Computed values

Calculations on an adlayer of Cp on N-terminated ε-TaN(10-11) (1.96 nm² surface supercell) with optB88-vdW//rev-vdW-DF2 (remark: not checked against measurements; a forced packing, past saturation) yield a ΔE_f per adsorbate at 4.1 nm^-2 vs. CH4(g) and H2(g), mean of 4.54 eV. With scalar-relativistic MP2, we obtain for a two-atom system of uncharged Cl and Br in free space (lowest electronic state found, relative to the separated-atom limit) (remark: not checked against measurements) an interaction energy ΔE_int at 1.5 Å of 8.838 eV, an interaction energy ΔE_int at 1.6 Å of 4.085 eV, an interaction energy ΔE_int at 1.8 Å of -0.691 eV and an interaction energy ΔE_int at 2 Å of -2.227 eV. With vdW-DF2, we obtain for SiH2(NEt2)2 adsorbed on bare Mo(110) (coverage 0.65 per nm², intact) (remark: the same calculation in r2SCAN+rVV10 missed its lab check; at best metastable, as a reacted form is lower in r2SCAN+rVV10) an adsorption energy, defined as E(adsorbate/surface) − E(surface) − E(free adsorbate) of -1.90 eV. Calculations on a shorted capacitor of tetragonal (P4mm) KNbO3 (001) between SrO-ended SrRuO3(001) electrodes (17 cation planes thick, ending in NbO2, cubic perovskite SrRuO3 strained to fit the film, abrupt single-domain model) with r2SCAN+rVV10 (remark: not checked against measurements) yield a mid-film ε_⊥ (vs. bulk clamped to the film's in-plane lattice) of -0.8 % and a mean out-of-plane polar shift between the cation and anion sublattices in the bulk of 0.14 Å. Calculations on the ligand-exchange pathway from Pt(CH2CHCH2)2 + SiH2Cl2 to Pt(CH2CHCH2)Cl + SiH2ClCH2CHCH2 in the gas phase with ωB97X-D3(BJ) yield a ΔS_r(T = 298 K, P = 1 bar) of 42.0 J/(mol K) and a ΣZPE(products) − ΣZPE(reactants) of -1.5 kJ/mol. With DFT-HSE06, we obtain for oxygen in an interstitial position (O_i) in fluorite CaF2 (remark: a lower state may be missing; the guest may have taken a host atom's site; this method missed its lab check on levels) a ZPL position for hole capture by a center of charge -2 of 4.98 eV, a relaxation energy for hole capture in charge state -2 of 1.85 eV, an average phonon energy for hole capture in charge state -2 of 43 meV, a HR factor S, lower limit (h⁺ capture, charge state -2) of 42.8, a classical barrier height E_b for nonradiative h⁺ capture at q = -2 of 1.31 eV and an emission peak energy for radiative hole capture in charge state -2 of 3.12 eV. With TASK on r2SCAN geometries, we obtain for SnO2 (tetragonal, P42/mnm) with 3.12% H occupancy of the O site (1.7×10²¹ cm⁻³) (regularly spaced neutral dopants, constrained to the pristine r2SCAN cell, no SO coupling) (remark: the same calculation in HSE06 missed its lab check; the Fermi level is uncertain) a Fermi level relative to the valence band maximum of 3.981 eV and an absorption-edge blueshift of 1.565 eV. With transition-state theory on r2SCAN+rVV10, we obtain for the reaction O-H* + HfCp(OMe)3 → O-Hf(OMe)3* + CpH (HfCp(OMe)3 = (cyclopentadienyl)trimethoxohafnium) on hydroxylated m-ZrO2(-111) slab carrying 4.5 bridging OH per nm² (1.33 nm² supercell, gas pressure 10 Pa) (remark: this method missed its lab check on sticking probabilities) a log10(k_rev/s⁻¹) at 250 °C of 6.4 and a log10 of the probability of reaction per gas-surface collision at 250 °C of 0.0. Calculations on the reaction Al-O + H2O → Al-OH + H-O of one molecule with one Al-O bond in Al2O3 glass (one bond selected for low TS and product energies, r = 1.83 Å, CN(attacked Al) = 5 O, CN(leaving O) = 3 Al, angles to the bond at the leaving atom 118° and 148°) with transition-state theory on r2SCAN+rVV10 (remark: not checked against measurements; a learned potential made the glass; other bonds change too; the search is unsure in glasses with a metal; includes a lasting rearrangement of the glass; no tunnelling or back reaction) yield a log10 of the number of reactions per bond per second at 400 °C when equilibrated with the gas at 1 bar of 10.9 and a log10 of the number of reactions per bond per second at 900 °C when equilibrated with the gas at 1 bar of 8.2. Calculations on a Ga atom (bonded to 5 O; 3.38 Å from the defect) at an O vacancy holding two H (charge 0; as two H on metals; the missing O was bonded to 2 In and 1 Zn; nearest metals In at 2.0 Å, In at 2.4 Å, Zn at 3.2 Å, Ga at 3.3 Å and Ga at 3.6 Å) in amorphous InGaZnO4 with DFT-r2SCAN (remark: such values missed their lab check; a learned potential made the glass; the sign means little, as η is near 1) yield a ⁷¹Ga C_Q of -17.7 MHz and an EFG tensor asymmetry of 0.91. Calculations on diffusion of the Ni vacancy along the (110) twin boundary in MnP-type NiSi with DFT-PBEsol (remark: not checked against measurements) yield an E_seg relative to the same defect in bulk NiSi (negative = bound) of -0.38 eV. Calculations on t-ZrO2:Ba (P42/nmc) with 3.12% Ba on the cation sublattice and 1.56% charge-compensating V_O on the O sublattice (epitaxially strained to the (111) plane of the polar phase at +2% biaxial strain, in its own lowest-energy orientation, single Zr31BaO63 SQS) with HSE06 on r2SCAN+rVV10 geometries (remark: the same calculation in r2SCAN+rVV10 missed its lab check; the tetragonal cell is distorted, and is tetragonal only on average) yield a relative energy with respect to the ferroelectric Pca2_1 film of 10.7 meV per formula unit. Calculations on a two-atom system of uncharged Na and Ru in free space (lowest electronic state found, positive when Ru carries the partial positive charge) with scalar-relativistic r2SCAN yield an electric dipole moment at an internuclear distance of 1.8 Å of -3.20 D, an electric dipole moment at an internuclear distance of 2 Å of -3.29 D, an electric dipole moment at an internuclear distance of 2.2 Å of -3.57 D and an electric dipole moment at an internuclear distance of 2.4 Å of -3.92 D. With r2SCAN-D4/SMD//B3LYP-D4, we obtain for the reaction H2O2 + GeH2(OH)(SnH3) → H2O + GeH2(OH)(OSnH3) in aqueous solution (in pure water, 1 M undissociated molecules, continuum solvation only) (remark: checked against only a few measurements) a ΔG at 25 °C of -354.9 kJ/mol. Calculations on CO adsorbed on Ru(10-11) with RPBE//rev-vdW-DF2 (remark: the same calculation in rev-vdW-DF2 missed its lab check) yield an energy of adsorption (negative = exothermic) of -1.63 eV and an E_form (ref. CH4(g), H2O(g), H2(g)) of 1.09 eV. Calculations on SiClOCH(CH3)2* dissociation to CH3CH(CH3)O* + SiCl* on Si-terminated TiSi2 (C54) (111) with harmonic transition-state theory on RPBE//rev-vdW-DF2 yield a log10 of the forward rate constant in s⁻¹ at 200 °C of 0.4, a log10 of the forward rate constant in s⁻¹ at 300 °C of 2.4, a log10 of the forward rate constant in s⁻¹ at 400 °C of 3.8 and a base-10 logarithm of the per-site reverse rate constant in s⁻¹ at 300 °C and unit coverages of 7.1. Calculations on the TiN/o-Hf0.5Zr0.5O2/TiN stack in short circuit ((001)-oriented Pca2_1 film, Ti-terminated (111) electrodes) (8 cation planes thick, ordered alloy, rock-salt TiN strained to fit the film, abrupt single-domain model, polarization counted from cubic fluorite, with 1/2 O added for each outermost cation at its top interface, at the top electrode) with LDA on r2SCAN+rVV10 geometries (remark: the same calculation in r2SCAN+rVV10 missed its lab check; includes any change in the interface's bonding) yield a change in the interfacial barrier E_C − E_F on ferroelectric switching (P away from minus toward the electrode) of 0.18 eV. With PBE0-D3(BJ)//ωB97X-D3(BJ), we obtain for the gas-phase dissociative ionization e⁻ + AlCl2(OSiMe3) → AlCl(OSiMe3) + Cl⁺ + 2 e⁻ (remark: not checked against measurements) a thermochemical onset at 0 K of 17.87 eV. Calculations on an In atom (bonded to 5 O; 2.77 Å from the defect) at interstitial H (charge -1; as H on metal; nearest metals In at 1.8 Å, In at 2.0 Å, In at 2.8 Å, In at 3.0 Å and In at 3.4 Å) in amorphous In-Ga-Zn oxide (In:Ga:Zn = 3:1:2) with DFT-r2SCAN (remark: such values missed their lab check, which had only other elements; a learned potential made the glass; usually not the lowest form at this charge; includes a lasting rearrangement of the glass) yield a ¹¹⁵In quadrupolar coupling constant C_Q of -219 MHz and an EFG tensor asymmetry of 0.74. Calculations on gas-phase SiHBr2 fragmenting into SiBr2 and atomic hydrogen with r2SCAN-D4//ωB97X-D3(BJ) (remark: not checked against measurements) yield a bond dissociation energy D_0 of 2.21 eV. Calculations on MoH2Cp adsorbed on Mo/N-terminated β-Mo2N(001) with rev-vdW-DF2 yield a shortest Mo_ads–Mo_surf distance of 2.67 Å, a closest H(ads)–Mo(surf) contact of 1.83 Å, a maximum Mo–C bond distance in the adsorbate of 2.33 Å, a d_max(C-C) within the adsorbate of 1.44 Å and a maximum Mo–H bond distance in the adsorbate of 1.89 Å. Calculations on the carbon-depositing step CCN* → CN* + C* on the (211) face of rhodium with rev-vdW-DF2 (remark: this method missed its lab check) yield an activation barrier relative to the adsorbed reactant of 0.77 eV. With transition-state theory on rev-vdW-DF2//r2SCAN+rVV10, we obtain for the reaction [CHO2]* + Ru(tmm)(CO)3 → [CHO2]Ru(tmm)(CO)2* + CO (Ru(tmm)(CO)3 = tricarbonyl(trimethylenemethane)ruthenium) at a full inhibitor layer of HCOOH (bound by HCOOH + OH* → CHO2* + H2O; 1.4 per nm²) on SiOCH, modeled as methylated amorphous SiO2 with 2.8 Si-CH3 and 1.4 OH per nm² (1.45 nm² supercell, gas pressure 10 Pa) (remark: not checked against measurements; an unconfirmed saddle; one patch of a glass that a learned potential made; the slab may have a lower form; with estimated vibrations) a log10 of the forward rate constant from the adsorbed state (s⁻¹) at 250 °C of -5.0. Calculations on the gas-phase DEA reaction SOI2 + e⁻ → SOI + I⁻ with PBE0-D3(BJ)//ωB97X-D3(BJ) (remark: not checked against measurements) yield a thermochemical onset at 0 K of -1.88 eV. With RPBE on rescaled r2SCAN geometries, we obtain for a freestanding 0.65-nm-thick (110)-oriented thin film of ZrN in Fm-3m, no. 225 (4 ML thick) (remark: functionals differ widely on its moments) a largest atomic moment, m_max of 0.26 Bohr magnetons, a minimum atomic magnetic moment m_min (negative when opposite to the largest moment) of -0.02 Bohr magnetons and a net magnetic moment per 8-atom cell (sum of atomic moments) of 0.50 Bohr magnetons. With a collision-limit estimate on CCSD(T)//PBE0-D3(BJ), we obtain for the gas-phase reaction BBr3(NH2Me) → BBr3 + MeNH2 (remark: not checked against measurements) an upper limit of log10 k∞ (k∞ in s⁻¹) at 200 °C of 3.0, an upper limit of log10 k∞ (k∞ in s⁻¹) at 300 °C of 5.7 and an upper limit of log10 k∞ (k∞ in s⁻¹) at 400 °C of 7.6. With r2SCAN-D4//PBE0-D3(BJ), we obtain for the gas-phase reaction SiH2(NEt2)2 → SiH(NEt2)2 + H a BDE_298 of 365.5 kJ/mol. With DFT-r2SCAN, we obtain for Fe migration by the vacancy mechanism in wurtzite GaN in P63mc (path: the lowest for long-range travel within one plane, on Ga's site, paired with a vacancy of Ga, charge -3) (remark: a rival form or path lies close; the supercell may bias an open shell's anisotropy; not checked against measurements) a rate of change of the diffusion barrier with equibiaxial tensile strain in the (001) plane of 109 meV/%, a smallest signed change in migration barrier per unit tensile strain over all orientations, uniaxial stress along [100] of -7 meV/% and a maximum strain derivative of the migration barrier over orientations, uniaxial stress along [100] (tensile strain positive) of 125 meV/%. With r2SCAN+rVV10, we obtain for a surface O atom (bonded to H and Hf, and to Ru of the adsorbate; accepting an H bond from O; 0.1 Å above the adsorbate-free surface's top heavy atom) beside the adsorbed product of the step Ru(chd)(CO)3 → Ru(chd)(CO)2* + CO (chd = 1,3-cyclohexadiene) on OH-terminated m-HfO2(-111) (terminal OH: 2.3 nm⁻², bridging OH: 2.3 nm⁻²) (areal coverage of 0.76 per square nanometer) (remark: the product may have lower forms) a bond length d(O-H) of 0.96 Å, a bond length d(O-Hf) of 2.09 Å, a substrate–adsorbate bond distance d(O–Ru) of 2.23 Å and a H···A hydrogen-bond length (accepted from O) of 2.29 Å. Calculations on ZrRhSn in P-62c, no. 190 (r2SCAN-optimized geometry) with HSE06 + Boltzmann transport with a constant relaxation time (remark: the same calculation in r2SCAN missed its lab check on Hall coefficients for a constant mean free path; so anisotropic that a polycrystal's value can lie far from the mean) yield an initial slope dρ_H/dB of the ordinary Hall resistivity for B ∥ a at 295 K (negative if electron-like) of -9.77 ×10⁻¹⁰ m³/C, a weak-field ordinary Hall constant at 295 K for a c-axis field (positive if hole-like) of -4.69 ×10⁻¹⁰ m³/C and an orientation-averaged normal Hall coefficient at 295 K (low field, negative for n-type conduction) of -8.07 ×10⁻¹⁰ m³/C. With DFT-r2SCAN, we obtain for a Ga atom (with a share of the trapped electrons; neighbours O at 1.82, 1.91 and 1.92 Å; nearest metal In at 2.69 Å; 1.37 Å from the defect) at an O vacancy (charge 0; the missing O was bonded to 1 In, 1 Ga and 1 Zn; nearest metals Ga at 1.4 Å, Zn at 2.0 Å, In at 2.0 Å, In at 3.3 Å and Zn at 3.4 Å) in amorphous In-Ga-Zn oxide (In:Ga:Zn = 2:3:1) (remark: not checked against measurements; a learned potential made the glass; with the core hole its sign may differ) an initial-state ΔBE(Ga 1s) vs. the Ga mean in the defect-free film of 0.23 eV and a Ga 1s binding energy shift without final-state effects, relative to the same atom in the absence of the defect of 0.37 eV. With B3LYP-D4/C-PCM, we obtain for the second transition state in the aqueous cleavage of the Si-O bond of Si(OH)3-OSi(OH)3 (a cluster model of SiO2) by HF2⁻ with NH4⁺ (3 further explicit waters, etchant at 1 mol/L, its parts already together, associative path; at this point: 2 H transfers) a Si–O distance to the leaving group of 1.834 Å and a magnitude of the unstable-mode frequency of 532 cm-1.